DFT results

formula	case	method	remark	⁵⁹Co Fermi contact coupling constant [MHz]	⁵⁹Co anisotropic HFCC T (A∥ = a_iso + 2T) [MHz]
alpha-Al2O3	interstitial cobalt atom, charge +1, spin 1, about S6 symmetry, nucleus: Co with 6 O at 2.05 Å and 2 Al at 2.18 Å, part of the defect and with the most spin	HSE	transition-metal guests' couplings missed their lab check; the orbital term is left out, and may be large	-189	-22.9